We ran HSE06 + Boltzmann transport with a constant mean free path on ScAg2In intermetallic [Fm-3m] (after r2SCAN structural relaxation) (remark: the same calculation in r2SCAN missed its lab check; the mean Hall coefficient's sign depends on the scattering that is assumed) and found that its low-field ordinary Hall constant at 295 K (positive if hole-like) is 0.986 ×10⁻¹⁰ m³/C.
When an isolated pair of neutral Ar and As atoms (lowest electronic state found, spin-unrestricted) is calculated with scalar-relativistic r2SCAN, the expectation value of the S² operator with the atoms 1.1 Å apart is 0.76, the expectation value of the S² operator with the atoms 1.2 Å apart is 0.76, the expectation value of the S² operator with the atoms 1.3 Å apart is 0.76, the expectation value of the S² operator with the atoms 1.4 Å apart is 0.76, the expectation value of the S² operator with the atoms 1.5 Å apart is 0.76 and the expectation value of the S² operator with the atoms 1.6 Å apart is 0.76.
When the gas-phase ion-pair formation e⁻ + GeCl(OMe) → Ge(OMe)⁺ + Cl⁻ + e⁻ is calculated with r2SCAN-D4//ωB97X-D3(BJ) (remark: not checked against measurements), the thermochemical onset at 0 K is 7.33 eV.
When 90° Shockley partial dislocation with an Cl interstitial in elemental silicon (Si) [Fd-3m] (Burgers vector 1/6⟨112⟩, line along ⟨110⟩, glide plane (111), core structure: glide set, with the double-period reconstruction, one defect per 15.4 Å of line) is calculated with r2SCAN (remark: not checked against measurements), the ε(+1/0) − E_VBM in the bulk is 0.74 eV.
We ran HSE06 + transition-state theory with r2SCAN prefactors on an O vacancy in amorphous InGaZnO4 (cooled at 270 K/ps) (168-atom sample no. 3) (remark: a learned potential made the glass; not checked against measurements; corrected for the glass's own relaxation) and found that its log₁₀(D / cm² s⁻¹) in charge state +2 at 100 °C is -19.9, its log₁₀(D / cm² s⁻¹) in charge state +2 at 200 °C is -16.0, its log₁₀(D / cm² s⁻¹) in charge state +2 at 300 °C is -13.6 and its log₁₀(D / cm² s⁻¹) in charge state +2 at 400 °C is -11.9.
We ran PBE0-D3(BJ)/SMD//B3LYP-D4 on Sn–O bond scission in aqueous Sn(OH)3-OSn(OH)3, a molecular model of SnO2, by H2O with the aid of NH3 (microsolvated by 3 additional H2O, c(etchant) = 1 mol/L, bond hydrolysis) (remark: this method missed its lab check; the metal has fewer neighbors than in many solids, so may react far more easily than its film; the metal may hold too few waters; ωB97M-V's barriers on metals are below measured ones; forms with a further bridge, which can be much lower, were left out) and found that its activation free energy at 25 °C (largest rise from the reactants or any earlier minimum) is 35.5 kJ/mol and its lg(k/s⁻¹) per bond from Eyring theory at 25 °C and c(etchant) = 1 mol/L is 6.6.
We ran ωB97M-V//ωB97X-D3(BJ) on gaseous Ni(EtCp) (name: (ethylcyclopentadienyl)nickel) (remark: not checked against measurements; a ground state's spin is unsure) and found that its AEA is 0.59 eV and its negative-ion vertical detachment energy is 0.79 eV.
We ran r2SCAN+rVV10 on Mo_4/SiO2(101) (α-cristobalite, 4.9 NH2 nm⁻²) (no reaction with the surface) (remark: this method missed its lab check; may include a change of the surface itself; the surface is metastable, as it has a lower form) and found that its energy of the heaped or upright form less the flat-lying form is -0.44 eV.